DFT results

| crystal | space group | system | functional | remark | result |
|---|---|---|---|---|---|
| non-crystalline In–Ga–Zn oxide with [In]:[Ga]:[Zn] = 3:1:1 | - | O atom (bonded to 4 In; 3.74 Å from the defect) at interstitial H (charge +1; as a hydroxyl; nearest metals Zn at 2.4 Å, Zn at 2.4 Å, In at 2.6 Å, Zn at 2.8 Å and Zn at 2.9 Å) | LAK on r2SCAN geometries | such values missed their lab check; a learned potential made the glass | ¹⁷O NMR quadrupolar coupling parameter C_Q 2.87 MHz |
| Co_2 cluster on TiN(111) with NH at 100% of the next-layer N sites | - | putative global minimum, unreacted with the surface | r2SCAN+rVV10 | this method missed its lab check; rests on an intact structure that is metastable against reacting with the surface; an idealized termination; the reference is hcp Co, though this method puts fcc lower | excess energy per atom relative to the bulk metal 1.79 eV |
| the reaction SiCH3* + H* → CH4* + Si* on Ru(0001) | - | - | optB88-vdW//rev-vdW-DF2 | the same calculation in rev-vdW-DF2 missed its lab check; only an estimate, as no saddle converged | E_act vs. separately adsorbed reactants 2.23 eV |
| TiAl | P4/mmm | neutral Al vacancy, removed Al referred to the pure element | PBEsol on rescaled r2SCAN geometries | not checked against measurements; run without spin, though r2SCAN would give the crystal moments | energy of formation 2.88 eV |
| 3C-SiC | - | Pt-for-C substitution, q = +1, 1 unpaired spin | r²SCAN | - | smallest eigenvalue of the on-site force-constant matrix of Pt 21.6 eV/Å²; Pt self-force constant in the principal direction of intermediate stiffness 21.6 eV/Å²; maximum principal value of the onsite force-constant tensor Φii of the platinum atom 25.4 eV/Å² |
| B-Ta2O5 | C2/c | vanadium (V, which isn't a vacancy) on Ta's site | DD-RSH-CAM | less sure for a partly filled d or f shell; the carriers may be the host's own; a charge may not be stable; this method missed its lab check | (2+/0) defect level above the top of the valence band 1.84 eV; (2+/0) defect level below the bottom of the conduction band 3.81 eV |
| low-density a-InGaZnO4 (ρ = 5.53 g/cm³) | - | In atom (with a share of the trapped electrons; neighbours O at 2.08, 2.16, 2.38 and 2.40 Å; nearest metal Ga at 2.76 Å; 1.81 Å from the defect) at an O vacancy (charge 0; the missing O was bonded to 2 In and 2 Ga; nearest metals Ga at 1.7 Å, In at 1.8 Å, In at 2.4 Å, Ga at 2.5 Å and In at 3.3 Å) | HSE06 ΔSCF on r2SCAN geometries | not checked against measurements; a learned potential made the glass | In 3d BE shift vs. mean In BE of the defect-free film -0.38 eV |
| wurtzite ZnO | P63mc | As-for-O substitution, ground-state structure at each charge state q | r²SCAN | not checked against measurements | relaxation volume in charge state +1 with the Fermi level at the valence band maximum 17.3 Å³; V_rel (q = +1, EF = CBM) 18.9 Å³; formation energy shift per percent of tensile biaxial (001) strain, q = +1, at EF = EV -163 meV/%; lowest slope of formation energy vs. tensile strain among defect orientations, uniaxial stress along [100], charge +1, Fermi level at the valence band maximum -52 meV/%; max. dE_f/dε over orientations (uniaxial stress ∥ [100], tensile ε > 0, q = +1, EF = E_VBM) -39 meV/% |